## monoclinic Au$_8$Zn$_2$Al [C2/m]
DFT (r2SCAN) results
⟨V$_{Bader}$⟩(Au): 19.7 Å³
⟨V$_{Bader}$⟩(Zn): 11.2 Å³
⟨V$_{Bader}$⟩(Al): 6.1 Å³

## rhombohedral MgNbNi$_2$Sn$_2$ [R3m]
DFT (r2SCAN) results
⟨V$_{Bader}$⟩(Mg): 6.1 Å³
⟨V$_{Bader}$⟩(Nb): 16.0 Å³
⟨V$_{Bader}$⟩(Ni): 18.0 Å³
⟨V$_{Bader}$⟩(Sn): 25.3 Å³

## rhombohedral NbW$_2$Se$_2$S$_4$ [R3m]
r2SCAN+rVV10 results
⟨V$_{Bader}$⟩(Nb): 13.1 Å³
⟨V$_{Bader}$⟩(W): 13.2 Å³
⟨V$_{Bader}$⟩(Se): 24.3 Å³
⟨V$_{Bader}$⟩(S): 21.6 Å³

## orthorhombic Rb$_2$CuMnS$_4$ [Fddd]
r2SCAN+rVV10 results
⟨V$_{Bader}$⟩(Rb): 27.7 Å³
⟨V$_{Bader}$⟩(Cu): 13.1 Å³
⟨V$_{Bader}$⟩(Mn): 10.3 Å³
⟨V$_{Bader}$⟩(S): 31.2 Å³

## MgRhCu [Imma]
DFT (r2SCAN) results
⟨V$_{Bader}$⟩(Mg): 6.0 Å³
⟨V$_{Bader}$⟩(Rh): 23.6 Å³
⟨V$_{Bader}$⟩(Cu): 14.9 Å³

## tetragonal Pr$_2$Pd$_2$Pb [P4/mbm]
DFT (r2SCAN) results
⟨V$_{Bader}$⟩(Pr): 21.0 Å³
⟨V$_{Bader}$⟩(Pd): 24.6 Å³
⟨V$_{Bader}$⟩(Pb): 32.2 Å³

## triclinic C$_{10}$H$_{22}$Cl$_2$CuN$_2$O$_8$S$_2$ [P$\bar{1}$]
r2SCAN+rVV10 results
⟨V$_{Bader}$⟩(Cl): 5.5 Å³

## triclinic C$_6$H$_{20}$FeN$_{14}$O$_8$ [P$\bar{1}$]
r2SCAN+rVV10 results
⟨V$_{Bader}$⟩(Fe): 9.4 Å³
⟨V$_{Bader}$⟩(C): 7.4 Å³
⟨V$_{Bader}$⟩(O): 18.3 Å³
⟨V$_{Bader}$⟩(N): 13.1 Å³
⟨V$_{Bader}$⟩(H): 2.6 Å³

## LaMgN3 [P-1]
DFT (r2SCAN) results
⟨V$_{Bader}$⟩(La): 18.7 Å³
⟨V$_{Bader}$⟩(Mg): 5.5 Å³
⟨V$_{Bader}$⟩(N): 14.7 Å³

## tetragonal RhZnSn [P4/nmm]
DFT (r2SCAN) results
⟨V$_{Bader}$⟩(Rh): 18.8 Å³
⟨V$_{Bader}$⟩(Zn): 13.2 Å³
⟨V$_{Bader}$⟩(Sn): 18.4 Å³

## Ag3TaF8 [C2/c]
DFT (r2SCAN) results
⟨V$_{Bader}$⟩(Ag): 18.8 Å³
⟨V$_{Bader}$⟩(Ta): 8.2 Å³
⟨V$_{Bader}$⟩(F): 12.4 Å³

## HfTiMnCo [F-43m]
DFT (r2SCAN) results
⟨V$_{Bader}$⟩(Hf): 13.6 Å³
⟨V$_{Bader}$⟩(Ti): 10.1 Å³
⟨V$_{Bader}$⟩(Mn): 16.5 Å³
⟨V$_{Bader}$⟩(Co): 16.8 Å³

## orthorhombic Zr$_4$Co$_3$Ni [Pmm2]
DFT (r2SCAN) results
⟨V$_{Bader}$⟩(Zr): 14.6 Å³
⟨V$_{Bader}$⟩(Co): 18.2 Å³
⟨V$_{Bader}$⟩(Ni): 18.0 Å³

## rhombohedral Y$_8$C$_3$NSe$_3$ [R$\bar{3}$m]
DFT (r2SCAN) results
⟨V$_{Bader}$⟩(Y): 16.3 Å³
⟨V$_{Bader}$⟩(C): 21.4 Å³
⟨V$_{Bader}$⟩(N): 18.6 Å³
⟨V$_{Bader}$⟩(Se): 30.4 Å³

## tetragonal La$_2$MgSn$_2$ [P4/mbm]
DFT (r2SCAN) results
⟨V$_{Bader}$⟩(La): 26.6 Å³
⟨V$_{Bader}$⟩(Mg): 17.2 Å³
⟨V$_{Bader}$⟩(Sn): 40.7 Å³

## cubic Ra$_2$CaRuO$_6$ [Fm$\bar{3}$m]
DFT (r2SCAN) results
⟨V$_{Bader}$⟩(Ra): 25.3 Å³
⟨V$_{Bader}$⟩(Ca): 10.9 Å³
⟨V$_{Bader}$⟩(Ru): 9.2 Å³
⟨V$_{Bader}$⟩(O): 13.3 Å³